First-principles data

Na2PdO2 in Immm by DFT (r2SCAN) -> B0 76 GPa
CuHg₁₂Mg₃S₁₆ in I-43m, cubic by r2SCAN+rVV10 -> B0 63 GPa
Lu₂MnO₆Ti in P2₁/c, monoclinic by r2SCAN+U -> B0 174 GPa
Gd15AcBi16O48 in R3 by DFT (r2SCAN) -> B0 72 GPa
double perovskite Ca2FeWO6 in P21/c by r2SCAN+U -> B0 151 GPa
InLaO₄Sr in Pca2₁, orthorhombic by DFT (r2SCAN) -> B0 119 GPa
Au₄MgZr in C2/m, monoclinic by DFT (r2SCAN) -> B0 129 GPa
Ge₈Mg₃Y₇ in P2₁, monoclinic by DFT (r2SCAN) -> B0 76 GPa
Mg36Ir17Ag in P4/mmm by DFT (r2SCAN) -> B0 82 GPa
Ag₂MgSnTe₄ in I-4, tetragonal by r2SCAN+rVV10 -> B0 43 GPa
Al₇La₂Mg in P-4m2, tetragonal by DFT (r2SCAN) -> B0 68 GPa
AuLaTl₂ in I4/mmm, tetragonal by r2SCAN+rVV10 -> B0 62 GPa